When monolayer PtTe2 stacked on monolayer PtS2 is calculated with HSE06 with r2SCAN's spin-orbit shift, the computed lower sheet's gap is 2.621 eV and the computed upper sheet's gap is 0.646 eV.

We ran r2SCAN+rVV10 on the TaN-ended ε-TaN-structured TaN(0001)/Na(110) interface and found that its work of separation is 2.02 J/m², its work of adhesion (at most twice the metal's surface energy) is 0.53 J/m², its contact angle is 0 degrees and its spacing is 1.76 Å.

We ran r2SCAN+rVV10 on Pm-3m SrHg(111) on P63/mmc Ti2AlC(0001) and found that its work of separation is 2.32 J/m², its shortest distance across is 2.74 Å and its contact potential is -1.73 eV.

When I4/mcm Mo5Si3(100) on I-42d SiO2(001) is calculated with r2SCAN+rVV10, the shortest distance across is 1.91 Å.

When the ZrTe5(010)/BaAu2P4(011) interface is calculated with r2SCAN+rVV10 with HSE06 band edges (remark: this method failed a lab check: a barrier's change between two metals on one substrate), the electron barrier is 0.66 eV and the hole barrier is 0.10 eV.

When Ge(110) with a Pd3B overlayer is calculated with r²SCAN, the interface energy is -0.21 J/m².

We ran r2SCAN+rVV10 on R-3c Al2O3(01-12) on P41212 SiO2(001) and found that its shortest distance across is 1.68 Å and its interface dipole is -2.01 eV.

We ran r2SCAN with HSE06 band edges on a crystalline HfYN2 gate on HfO2, with 7 O/nm² at the interface (remark: a learned potential made the glass; doubtful) and found that its hole barrier is 2.172 eV.